First-principles data

Task: estimate the r2SCAN result for a nearest-neighbor Cᵢ–Hᵢ pair in 4H-silicon carbide (N↑ − N↓ equivalent to 1 μB at q = 0 and 0 μB at q = -1, higher-lying local minimum at q = -1) (remark: this method missed its lab check).
Answer: acceptor ionization energy (−1/0) 2.32 eV and transition level ε(−1/0) measured down from the CBM 0.29 eV

Task: estimate the r2SCAN result for La on Hf's site next to Y on Zr's site in HfZrO4 (Pc) (an ordered alloy, in its lowest form at each charge) (remark: the pair may not be bound; not checked against measurements).
Answer: transition level ε(−2/0) measured from the VBM 0.26 eV, dε(0/-2)/dP, referenced to the VBM 4 meV/GPa and pressure coefficient of the (0/-2) transition level relative to the conduction band, as depth below the CBM 9 meV/GPa